Calculated properties

PBEsol ΔSCF on r2SCAN+rVV10 geometries predicts that a C atom (in CO; bonded to O, and to O of the surface) of reacted Cr(CO)6 (split into C4CrO4 (on Ir), CO2 (with O from the slab, with no bond to the surface) and CO (on Ir)) on (2×2) phase of fcc-site O on Ir(111) at 1/4 ML coverage (areal coverage of 0.98 per square nanometer) (remark: its lab check passed, but had no case like this; other products may be lower) has a C 1s core-level binding energy (CLBE, Fermi-level reference, aligned to one measured peak) of 288.80 eV. BEEF-vdW on rev-vdW-DF2 geometries predicts that an ordered monolayer of the carboxylic acid C12H22O2 (R-COOH → RCOO* + ½ H2, R = undec-10-enyl) on clean Pt(111) (remark: not checked against measurements; a small difference, which magnifies errors) has a ΔE_rxn per additional molecule for a coverage change from 3.75 to 4.28 nm⁻² (exothermic if negative) of 0.1 eV and a ΔE_rxn per additional molecule for a coverage change from 4.28 to 5.00 nm⁻² (exothermic if negative) of -0.2 eV. PBEsol on HSE06 geometries predicts that the point defect Os_Zr in m-ZrO₂ (charge +2, spin 1, about C1 symmetry, nucleus: O with 1 Os at 1.88 Å and 2 Zr at 2.24 to 2.29 Å, 1.88 Å from the atom with the most spin) has an a_iso(¹⁷O) of -4.69 MHz, an anisotropic ¹⁷O hyperfine coupling constant b (A∥ = a + 2b) of -8.30 MHz, a ¹⁷O quadrupole coupling constant of -4.61 MHz and a local spin population from Voronoi analysis of 0.153 electrons. HSE06 on r2SCAN geometries predicts that an O atom (bonded to 3 In; 3.51 Å from the defect) at interstitial H (charge -1; as a hydroxyl; nearest metals In at 2.5 Å, Ga at 2.6 Å, In at 2.6 Å, In at 2.7 Å and In at 3.3 Å) in amorphous In-Ga-O with In:Ga = 2:1 (remark: such values missed their lab check; a learned potential made the glass; metals trap two of the electrons, and in HSE06 such forms are almost never as stable as charge +1) has a ¹⁷O quadrupole coupling constant (C_Q) of 4.54 MHz. r2SCAN on HSE06 geometries predicts that the (Zn_Ga + Mg_Ga) complex in β-Ga₂O₃ [C2/m] (charge 0, spin 1, on the Ga site with 4 O at a mean 1.84 Å and the Ga site with 6 O at a mean 2.00 Å, about C1 symmetry, nucleus: O with 2 Ga at 1.90 to 2.06 Å and 1 Zn at 2.01 Å, 3.15 Å from the atom with the most spin) (remark: the ground state is unsure; in a test radical the isotropic part was over 25% off the all-electron value) has an a_iso(¹⁷O) of -47.5 MHz and an anisotropic ¹⁷O hyperfine coupling constant b (A∥ = a + 2b) of -50.0 MHz. DFT (r2SCAN) predicts that Ga on Si's site near the interface of Si3N4 on the polar faces of Al0.25Ga0.75N (3.7 Å into the amorphous Si3N4 from interface 2, the N face, (000-1), of Al0.25Ga0.75N against Si3N4, at a site bonded to 4 N, Fermi level at the VBM of Al0.25Ga0.75N, against α-Ga and Si) (remark: one site in one model; not checked against measurements) has a ΔH_f (q = -1) of 2.51 eV. transition-state theory on RPBE with r2SCAN+rVV10's prefactor predicts that a single Co adatom on the Ru(0001) surface alloy with 25 at.% Mo in the outermost layer (remark: not checked against measurements; the added element's arrangement is assumed) has a rate constant k_hop(25 °C) per path, easiest direction of 1.3e+07 s⁻¹, a rate constant k_hop(100 °C) per path, easiest direction of 1.5e+08 s⁻¹, a rate constant k_hop(250 °C) per path, easiest direction of 2.6e+09 s⁻¹ and a rate constant k_hop(400 °C) per path, easiest direction of 1.2e+10 s⁻¹. DFT (r2SCAN) gives Fe-substituted wurtzite GaN (16.7% cation-site substitution) (zero stress, one Ga₄₀Fe₈N₄₈ special quasirandom structure (SQS)) (remark: not checked against measurements; an electronic state is unsure) a lattice parameter a of 3.194 Å and a lattice constant c of 5.191 Å. DFT (r2SCAN) gives chlorine-doped cubic SrTiO₃ (space group Pm-3m), 1.23% O-site substitution, 6.2×10²⁰ cm⁻³ (neutral dopants in a periodic supercell, undoped r2SCAN lattice parameters, without SOC) (remark: not checked against measurements; forms that distort the whole host were lower) a shift of the lowest VBM sublevel (doped − undoped) of -0.052 eV, a weight of the lowest split VBM level in the spectral function of 64 %, a doping-induced shift of the second-lowest VBM-derived level of -0.001 eV and a spectral weight carried by the second-lowest component of the split valence band maximum of 33 %. r2SCAN ΔSCF on r2SCAN+rVV10 geometries predicts that a Cl atom (in Cl4W; bonded to W; one of 4 alike) of the adsorbed product of the step O-H* + O-WCl5* → (O)2WCl4* + HCl (earlier: WCl6 binds at O-H and loses Cl as HCl) on SiO₂ (amorphous, 4.1 surface OH per nm²) (areal coverage of 0.69 per square nanometer) (remark: its lab check passed, but had no case like this; one small patch, and a learned potential made the glass; the surface is metastable, as it has a lower form; the product may have lower forms; less sure, as electrons probably drifted into a level that the hole pulls down) has a Cl 2p3/2 binding energy (referenced to the vacuum level of the adsorbate-free surface, calibrated to one measured line) of 204.68 eV. r2SCAN+rVV10 gives the reaction HF(g) → HF(surface, split or whole) on AlN (0001) face bearing NH₃ on one in four first-layer Al atoms and NH₂ on all the others, once it has adsorbed 2.0 HF/nm² (surface unit cell of 1.00 nm²) (remark: not checked against measurements; the polar slab has an unscreened field) a mean reaction energy between zero coverage and this coverage of -1.85 eV and a mean differential reaction energy over the coverage step from 1.0 per nm² to this coverage of -1.80 eV. PBEsol on r2SCAN geometries predicts that one impact of a neutral 25 eV Ar atom on (0001) surface of β-Si₃N₄ bearing 6.0 NH₂ and 6.0 NH per nm², with 6.0 NH₂ per nm² replaced by Cl (0° incidence (along the normal), aimed 0.1 Å from the top Si atom, passing an Cl 1.7 Å above the top at 1.00 Å and an Si 0.1 Å below the top at 0.10 Å, slab temperature 0 K, at the time the force on the projectile peaks) (remark: not checked against measurements; one trajectory, not a mean) has a relative potential energy (reference: substrate at rest, projectile far from the surface) of 8.57 eV. optB86b-vdW on r2SCAN geometries gives the point defect Sc_Ti in TiB₂ [P6/mmm] (remark: not checked against measurements; may not be converged with the cell's size) a solution energy of Sc relative to bulk Sc and bulk Ti of 0.53 eV. B2GP-PLYP-D3(BJ)//ωB97X-D3(BJ) predicts that the gas-phase dissociative ionization e⁻ + NbPhCl4 → NbPhCl3 + Cl⁺ + 2 e⁻ (remark: not checked against measurements) has a reaction threshold energy from thermochemistry at 0 K of 16.12 eV. DFT (r2SCAN) predicts that a Zn atom (bonded to 4 O; 2.42 Å from the defect) at two interstitial H from a split H2 (charge 0; as one H on metal and a hydroxyl; the metals nearest to either H are Zn at 1.6 Å, Zn at 2.4 Å, In at 2.5 Å, Zn at 2.6 Å and In at 2.7 Å) in amorphous In-Zn oxide (In:Zn = 2:1) (remark: such values missed their lab check; a learned potential made the glass) has an electric quadrupole interaction constant C_Q(⁶⁷Zn) of -13.4 MHz and a η (EFG) of 0.35. PBEsol on r2SCAN geometries gives solute Be atoms in OsAl [Pm3̄m] (rich limits from the elemental reference phases or the onset of spontaneous vacancy formation, neglecting secondary compound phases) (remark: the same calculation in r2SCAN missed its lab check; this route is in doubt) an equilibrium E_a for Os-vacancy-assisted diffusion from the ground-state site, Os-rich of 4.36 eV, an activation energy for Al-vacancy-mediated diffusion at equilibrium under Os-rich conditions, referenced to the most stable site of 5.91 eV, an activation energy for Os-vacancy-mediated diffusion at equilibrium under Al-rich conditions, referenced to the most stable site of 3.32 eV and an equilibrium E_a for Al-vacancy-assisted diffusion from the ground-state site, Al-rich of 7.70 eV. rev-vdW-DF2 gives the band of the rock of CH3 bonded to Si (mixed with the rock of CH3 bonded to Mo and Si; the lower in wavenumber of 2 such; one mode per cell) at the reacting site after the step SiHMe3 → SiMe3* + H* on clean Mo(110) (1.1 nm² supercell) (remark: such values missed their lab check in r2SCAN+rVV10; the product may have lower forms) a harmonic wavenumber of 713 cm^-1. r2SCAN+rVV10 predicts that wurtzite-type Al₀.₆₇Sc₀.₃₃N with magnesium substituted on 4.17% and titanium on 4.17% of the cation sites (unstressed, one Al₂₈Sc₁₆Ti₂Mg₂N₄₈ SQS, uniform polarity inversion across the flat-layer hexagonal state) (remark: this method missed its lab check; real films switch at far lower fields) has an intrinsic coercive field for forward switching, from the steepest slope of the energy path of 9.1 MV/cm and an ideal coercive field from the steepest point of the switching energy profile, backward of 8.2 MV/cm. DFT (r2SCAN) gives Re on W's site in amorphous W2C (mean over sites) (remark: not checked against measurements; a learned potential made the glass) a site-substitution energy against elemental bulk Re and W of 0.24 eV. PBEsol on r2SCAN geometries gives the point defect Mnᵢ in HfB₂ [P6/mmm] (remark: not checked against measurements; may not be converged with the cell's size; it pushes an atom of B off its site) a solution energy of Mn relative to bulk Mn of 8.67 eV. DFT (r2SCAN) gives Mn substituting for Al at the coincidence interface of Al-terminated θ-CuAl2(001) with Ti(0001) (substituted for Al at a distance of 3.5 Å from the interface, solute areal density 1/(1.08 nm²), lattice-matched with 3:15 surface cells at a relative rotation of 15°, Ti lattice strained 0.1% and -3.6%) (remark: not checked against measurements; an idealized interface, with no sites tried inside the Ti; the partner has distorted; the host has moments that may be an artifact; the interface was relaxed in a higher electronic state) a bulk-to-segregation-site energy difference for the solute, substitutional in bulk CuAl₂ as reference (negative = exothermic segregation) of -0.09 eV. r2SCAN+rVV10 predicts that the reaction Mn(N2H4)2* + 2 Cl* → Mn vacancy + MnCl2(N2H4)2(g) at a top Mn atom (originally bonded to 5 Cl) on MnCl₂(101̄4) surface (surface unit cell of 1.58 nm²) (remark: not checked against measurements) has an E_des(etch product) of 3.12 eV. HSE06 on r2SCAN geometries predicts that an O atom (bonded to 2 In and 2 Zn at 1.89 to 2.30 Å) in amorphous In-Zn-O with In:Zn = 1:2 (quenched, defect-free, sample ID 7) (remark: such values missed their lab check; a learned potential made the glass) has a ¹⁷O quadrupole coupling constant (C_Q) of -2.14 MHz. DFT (r2SCAN) predicts that an O atom (bonded to 2 Ga and 1 Zn; 2.35 Å from the defect) at interstitial H (charge -1; as a hydroxyl; nearest metals Ga at 2.4 Å, Ga at 2.6 Å, Zn at 2.7 Å, Ga at 2.8 Å and Ga at 2.8 Å) in amorphous Ga-Zn-O with Ga:Zn = 1:1 (remark: such values missed their lab check; a learned potential made the glass; metals trap two of the electrons) has a ¹⁷O quadrupole coupling constant (C_Q) of 4.39 MHz and a η (EFG) of 0.39. hybrid DFT (HSE06) predicts that the point defect Gd_Mo in 2H-MoSe₂ has a nearest-neighbour Gd–Se distance, charge state -3 of 2.71 Å and an off-center distance of the Gd dopant, charge state -3 of 0.01 Å. TASK gives O vacancy close to the GaN(0001)/Al₂SiO₅ interface (depth 3.7 Å in a-Al₂SiO₅ from interface 2 (N-face GaN (0001̄) against Al₂SiO₅), site coordinated by 1 Al and 1 Si) (remark: one site in one model; one charge is only metastable; includes a wider rearrangement of the stack; not converged with the cell's size; a lower structure may be missing; the same calculation in HSE06 missed its lab check) a +2/+1 trap level above the GaN valence band edge of 3.43 eV. hybrid DFT (HSE06) predicts that the •Si≡C3 defect near the Al₂O₃/4H-SiC(0001) interface (0.8 Å into the 4H-SiC from interface 1, the Si face, (0001), of 4H-SiC against Al2O3, total charge 0, reaction: Si• + NH3 → Si-NH2 + H) (remark: one path at one site in one model; an end point may not be fully relaxed; the path dips below its start; not checked against measurements) has a reaction energy of -0.44 eV. PW6B95-D3(BJ)//ωB97X-D3(BJ) predicts that the gas-phase oxidative addition Ru(dmbd)(CO)2 + PH3 → RuH(dmbd)(PH2)(CO)2 (dmbd: 2,3-dimethylbutadiene) (remark: the same calculation in ωB97M-V missed its lab check on transition metals' reaction enthalpies; a species has a lower, rearranged form) has a reaction enthalpy ΔH_r (298 K) of -49.8 kJ mol⁻¹. optB88-vdW//rev-vdW-DF2 predicts that the reaction dmap* → CH3N(CH3)CH2C(CH3)O* + H* on Ni-terminated δ-Ni2Si(100) (axes b < a < c) precovered with 15.3 Si per nm² (1.05 nm² cell, dmap: 1-dimethylamino-2-propoxide) (remark: not checked against measurements; the surface itself rearranges) has a reaction energy at infinite separation of the adsorbed species of 0.05 eV. harmonic transition-state theory on r2SCAN+rVV10//rev-vdW-DF2 gives the reaction Ni(CH2CHCH2)(Cp)* → Ni(cyclo[CCHCHCHCH])(CH2CHCH2)* + H* on Ni(111) (remark: the same calculation in rev-vdW-DF2 missed its lab check on barriers; an adsorbate's ring lies on the surface, and has nearly left its metal) a common logarithm of the rate constant of the back reaction in s⁻¹ per site, at 300 °C and unit coverages of -6.6. DFT (PBEsol) gives the band of the rock of CH3 bonded to Al (mixed with the rock of CH3 bonded to Ga; the highest in wavenumber of 4 such; one mode per cell) at the reacting site before the step AlMe2* → AlMe* + Me* (earlier: AlMe3 monomer dissociates at its bond to Me) on bare amorphous-InGaZnO₄ surface (1.2 nm² supercell) (remark: not checked against measurements; one small patch, and a learned potential made the glass; rough, from few k-points) an absolute IR intensity A per cell (E ∥ surface, both directions summed) of 110 km/mol. DFT (r2SCAN) gives Ge on Y's site next to Zr on Y's site in cubic Y2O3 [Ia-3] (charge 0, on the Y site with 6 O at 2.28 Å and the Y site with 6 O at 2.25 to 2.33 Å, atom: Ge with 3 O at 2.00 to 2.06 Å, part of the defect) a QTAIM atomic charge of Ge in the ground state of 1.28 e.